According to r2SCAN molecular dynamics, the recoil ejection of HfF5 from the surface of rearranged form of amorphous HfO2 with F, then modified (O replaced by 2 F: 5.0 per nm²) (kick along the outward normal to the group HfF5 as a whole with ligands that it shared with its neighbours, which has 2 Hf-F and 4 F-Hf bonds to the surface and whose Hf lies 1.82 Å below the highest atom, 1.19 nm² cell at 0 K, one trajectory after a recoil of 7.741 eV, the departing fragment being the kicked atoms with any ligands that hung on them, less any that have broken away) (remark: may be off, as the trajectory didn't conserve energy well; a learned potential made the glass) has a magnetic moment within the departing fragment's atomic spheres (at 401.03 fs) of 0.00 μB, a magnetic moment within the departing fragment's atomic spheres (at 458.03 fs) of 0.00 μB and a magnetic moment within the departing fragment's atomic spheres (at 542.03 fs) of 0.00 μB.
At the r2SCAN+rVV10 level, C substituting for S in an isolated 2H-MoS2 monolayer biaxially stretched by 4% (remark: such values missed their lab check) shows a transition level above valence band (0/-1) of 1.10 eV, a transition level below conduction band (0/-1) of -0.22 eV and a transition level relative to the vacuum level (0/-1) of -4.80 eV.
According to r2SCAN+rVV10, the reaction O-Sn(NMe2)3* + H2O2 → O-Sn(NMe2)2(OOH)* + HNMe2 (co-reactant's ligand exchange; following O-H* + Sn(NMe2)4 → O-Sn(NMe2)3* + HNMe2; the grafted Sn is bonded to one O of the surface) on α-cristobalite SiO2(101) with 4.9 single silanols per nm² (1.63 nm² cell) has a highest occupied level of the slab (after the step, with any gaseous product gone, relative to vacuum) of -5.97 eV, a lowest unoccupied level of the slab (after the step, with any gaseous product gone, relative to vacuum) of -2.52 eV and a change in the cell's outward dipole (after the step, with any gaseous product gone, from the surface before the step) of 0.03 e Å.
According to optB88-vdW//rev-vdW-DF2, the reaction Ti(CH3)2Cp2* → Ti(CH2)(CH3)Cp2* + H* on Si-terminated C54-TiSi2(111) precovered with 8.8 Si per nm² (A = 1.82 nm²) (remark: the same calculation in rev-vdW-DF2 missed its lab check on clean surfaces' barriers; the search may have missed a lower arrangement of the layer; only an estimate, as no saddle converged) has an energy of the transition state relative to the gas-phase reactant of -0.17 eV and an energy of the transition state less that on the clean surface, both relative to the gas of 0.01 eV.
At the HSE06 ΔSCF on r2SCAN+rVV10 geometries level, an N atom (bonded to 2 C and Ti, and to Ga of the surface; one of 2 alike) of intact adsorbed Ti(NMe2)4 on bare GaAs(110) (coverage 0.74 per nm²) (remark: not checked against measurements) shows a core-level N 1s binding-energy shift (relative to N bonded to 2 C and Ti in gaseous Ti(NMe2)4) of 0.78 eV.
At the r2SCAN+rVV10 level, the reaction Si-Si + H2S → Si-SH + H-Si of one molecule with one Si-Si bond in hydrogenated a-Si containing 10 atomic percent hydrogen (represented by H12Si108) (minimum over the sampled bonds of this type) (remark: this method missed its lab check on reaction energies; a learned potential made the glass; some cells of the glass have a lower form; includes a settling of the glass itself) shows a reaction energy (from the free gas and the empty glass, negative if favourable) of -1.95 eV.
According to r2SCAN+rVV10//rev-vdW-DF2, the reaction Ru(Me-amd)(CO)* → Ru(CO)* + Me-amd* on Ru(10-15) precovered with 11.8 O per nm² (1.35 nm² cell, Me-amd: N,N'-dimethylacetamidinate) (remark: this method puts whole depositions too far uphill; the layer rearranges into a higher form than its reference, and a lower one may exist; the search may have missed a lower arrangement of the layer) has a reaction energy (each species adsorbed separately) of -1.88 eV.
At the PBEsol level, an ordered alloy with Ta on 1 of 16 Cu sites in Cu (copper) in Fm-3m (Cu15Ta, no net charge, symmetry Im-3m, stretched along [110], other stresses zero) shows a true tensile stress (at 1% tensile strain) of 1.26 GPa, a true tensile stress (at 2.5% tensile strain) of 2.72 GPa, a true tensile stress (at 5% tensile strain) of 4.22 GPa, a true tensile stress (at 5.6% tensile strain) of 4.34 GPa, a true tensile stress (at 6.2% tensile strain) of 4.42 GPa and a true tensile stress (at 7.5% tensile strain) of 4.31 GPa.
At the PBEsol ΔSCF on r2SCAN+rVV10 geometries level, a Si atom (bonded to 2 H and N, and to N of the surface) of intact adsorbed trisilylamine on clean, distorted cubic TaN(100) surface (at a coverage of 0.65/nm²) (remark: not checked against measurements; the thin slab distorts; the surface is metastable, as it has a lower form; the slab is probably too thin, so it may be 0.4 eV off; at best metastable, as a reacted form is lower; a bond of the surface opens) shows a core-level Si 2p3/2 binding-energy shift (relative to Si bonded to 3 H and N in gaseous SiH3(NSi2H6), after adding the adsorbate-free surface's work function) of -2.20 eV.
According to rev-vdW-DF2, an ordered monolayer of the phosphonic acid C6H7O3P (R-PO(OH)2 → RPO3H* + ½ H2, R = phenyl) on clean RuAl(110) surface (areal density 3.99 nm⁻², 2-molecule supercell) (remark: not checked against measurements; r2SCAN+rVV10's magnetism here may be an artefact) has a reaction energy per molecule (from the uncoated surface and the gas, negative if favourable) of -2.30 eV, a reaction energy per area (from the uncoated surface and the gas, negative if favourable) of -9.2 eV/nm² and a work function of the uncoated surface of 4.95 eV.
At the PBEsol ΔSCF on r2SCAN+rVV10 geometries level, a Si atom (in a molecule with no bond to the surface; bonded to 2 N and 2 C) of intact adsorbed SiMe2(NMe2)2 on amorphous Si3N4 bearing 4.3 NH2 groups and 4.3 NH groups per square nanometer (at a coverage of 0.86/nm²) (remark: its lab check passed, but had no case like this; one small patch, and a learned potential made the glass; the surface is metastable, as it has a lower form) shows a core-level Si 2p3/2 binding energy (from the vacuum level of the adsorbate-free surface, calibrated to one measured line) of 105.29 eV and a core-level Si 2p3/2 binding-energy shift (relative to the substrate's own line) of 0.18 eV.
At the r2SCAN+rVV10 with HSE06 band edges level, rhodium replacing cadmium in wurtzite cadmium sulphide in P6_3mc shows a zero phonon line (electron capture at charge +1) of 1.57 eV, a relaxation energy (electron capture at charge +1) of 0.37 eV, a mean phonon energy (electron capture at charge +1) of 32 meV, a lower bound on the Huang Rhys factor (electron capture at charge +1) of 11.4, a classical barrier to nonradiative capture (electron capture at charge +1) of 0.98 eV and an emission width at 300 K (electron capture at charge +1) of 0.35 eV.